KLiSnS2 (C2/m); r2SCAN (remark: doubtful); m_h* (harmonic average over directions) 2.390 m_e
BaSrCd₂F₈ (Cm); PBEsol; m_h* (harmonic average over directions) 2.771 m_e; highest zone-center phonon frequency of the computed cell 447.8 1/cm
TaV₃Pt₄Al₄ (P-43m); HISS; m_h* (harmonic average over directions) 0.371 m_e; mixing energy relative to TaPtAl and VPtAl in the F-43m structure 15.16 meV per atom
Pb2WO5 (C2/c); HSE06; m_h* (harmonic average over directions) 0.392 m_e; Voigt–Reuss–Hill shear modulus 33.11 GPa; polycrystalline Young's modulus (Hill) 86.58 GPa; highest zone-center phonon frequency of the computed cell 892.4 1/cm; Hill-averaged Poisson ratio 0.308; longitudinal sound velocity v_l (polycrystalline) 3.579 km s⁻¹
Pb5S4Te (I-4m2); SCAN+rVV10; m_h* (harmonic average over directions) 0.564 m_e
Sr₂Sn (Fm-3m); r2SCAN; m_h* (harmonic average over directions) 0.568 m_e
CaSnTeO₆ (P312); optPBE-vdW; m_h* (harmonic average over directions) 3.558 m_e; Voigt–Reuss–Hill shear modulus 50.16 GPa; polycrystalline Young's modulus (Hill) 128.4 GPa; elastic stiffness coefficient c11 223.6 GPa; elastic stiffness coefficient c12 103.2 GPa
Rb₂MgC₂O₆ (R-3m); vdW-DF3-opt2 (remark: doubtful); m_h* (harmonic average over directions) 1.829 m_e
Mg₂Cd₃ZnSe₆ (C222); GLLB-SC; m_h* (harmonic average over directions) 0.404 m_e
Mg₂CuGaSe₄ (I-42m); PBEsol; m_h* (harmonic average over directions) 0.427 m_e; Voigt–Reuss–Hill shear modulus 19.87 GPa; polycrystalline Young's modulus (Hill) 53.46 GPa; elastic stiffness coefficient c11 72.29 GPa; elastic stiffness coefficient c12 50.35 GPa
CdAlInO₄ (Imma); r2SCAN (remark: doubtful); m_h* (harmonic average over directions) 1.442 m_e
Sn₂GeSiO₈ (Cmmm); LDA; m_h* (harmonic average over directions) 1.321 m_e